Simulation summary

* trifluoroacetylacetone (enol) adsorbed on α-cristobalite SiO2(101) with 2.4 OSiMe3 and 2.4 OH per nm², coverage 0.61 per nm², reacted: C6H8O2F3 (with CH3 from the surface, on Si), 1 O-H bond opened and 1 O-H bond formed: RPBE-D3//r2SCAN+rVV10 (remark: not checked against measurements; one of several forms of this termination; other products may be lower) reactive adsorption energy from the gas (negative if exothermic) -1.14 eV
* ClF3 adsorbed on Si(100)-(2×1), with one F on each dimer atom, coverage 0.85 per nm², reacted: split into Cl (on Si) and 3 × F (on Si), 3 Cl-F bonds opened: rev-vdW-DF2//r2SCAN+rVV10 (remark: not checked against measurements; other products may be lower) reactive adsorption energy from the gas (negative if exothermic) -10.70 eV
* AlMe3 adsorbed on bare monoclinic HfO2(001), coverage 0.95 per nm², reacted: split into AlC2H6 (on Hf and O) and CH3 (on Hf), 1 Al-C bond opened: rev-vdW-DF2//r2SCAN+rVV10 (remark: not checked against measurements; counts from the monomer, though the vapour can be largely dimers; the surface is metastable, as it has a lower form; other products may be lower) reactive adsorption energy from the gas (negative if exothermic) -3.13 eV